First-principles data

## CaAu4Si2 (space group Cmmm), (001) surface, ending in half a plane of CaAu2 over Au2Si2
r2SCAN meta-GGA results
work function: 3.87 eV